Simulation summary

We ran r²SCAN on Ba6Y6RhPd24Zn8 in R3m and found that its atomic volume is 20.1 A^3/atom.

When a (331)-oriented surface of Ti8W17Al7 in Fm-3m is calculated with r²SCAN, the γ_surf is 2.57 J m-2.

We ran r²SCAN on Nb4Fe5Si3 in R-3m and found that its ΔH_f is -0.39 eV atom⁻¹.

We ran r2SCAN+rVV10 on RbAl4Sb3Te2 in P-4m2 and found that its atomic volume is 31.3 A^3/atom.

When InHf2ZrS6 in R-3 is calculated with r2SCAN+rVV10, the ΔH_f is -1.59 eV atom⁻¹.

We ran r²SCAN on a (001)-oriented surface of BiIn2O3F3 in P-1 and found that its γ_surf is 0.51 J m-2.

When BeAl2C2 in I-42d is calculated with GGA-PBEsol, the D_calc is 2.90 g/cm^3 and the decomposition energy ΔE_d (compound minus competing phases) is -2 meV/atom.

When the (110) surface of ScAlGeO5 in Pbam is calculated with r²SCAN (remark: may be polar), the γ_surf is 1.88 J m-2.

We ran r2SCAN+rVV10 on Ga2SbO5 in Cmcm and found that its modulus of elasticity in shear is 51 GPa and its E-modulus is 138 GPa.

When MgZnO2 in Pmmn is calculated with r²SCAN, the r2SCAN high-frequency relative permittivity is 3.76.

We ran HSE06 with spin-orbit coupling where it matters, over all directions on CaAlB3O7 in Cmme and found that its electron effective mass m* is 0.85 mₑ.

When HfZr3Fe6Al2 in R3m is calculated with r²SCAN, the calculated band gap E_g is 0.00 eV.

We ran GGA-PBEsol on a (001)-oriented surface of Ho2Pt in Pnma and found that its γ_surf is 1.12 J m-2.

We ran r²SCAN on the (112) surface of InAsO4 in Cmcm and found that its E_vac − E_VBM is 8.01 eV.

We ran r2SCAN+rVV10 on Bi2RhIrSe2 in P2_1 and found that its magnetic moment per atom is 0.00 μ_B/atom.

When orthorhombic ZnGeN2 in Pna21 is calculated with r2SCAN+rVV10, the D_calc is 6.12 g/cm^3, the decomposition energy ΔE_d (compound minus competing phases) is -235 meV/atom and the energy of cohesion is 4.23 eV atom⁻¹.